First-principles data

[r²SCAN] MgCo3Al2 (P4/mmm, No. 123), (1 1 0) facet, 4.0 Å thick: magnetic moment per atom = 0.73 μB per atom